Computed values

* Pt2CuAl (Pmmm): LDA (remark: doubtful) average vF 8.562 10⁵ m/s
* Sc2NiPd (P4/mmm): r²SCAN average vF 6.119 10⁵ m/s
* 4H-Au (P63/mmc), started as P63/mmc: AM05 (remark: doubtful) average vF 13.07 10⁵ m/s, structural energy difference ΔE relative to the fcc phase 1.25 meV atom⁻¹
* BaAu3 (R-3m): r²SCAN (remark: doubtful) average vF 7.840 10⁵ m/s